Simulation summary

LDA on r²SCAN+rVV10 geometries gives a free-standing (111) film of 5 cation layers cut from monoclinic (P21/c) ZrO2 (with 4 H2O taken up on each face per 49 Å² cell) (remark: the same calculation in r2SCAN+rVV10 missed its lab check) an E_surf (mean of both faces, relative to the crystal and free H2O at 0 K) of -0.51 J/m² and a mean H2O uptake energy per molecule, relative to the adsorbate-free film (negative if downhill) of -1.565 eV.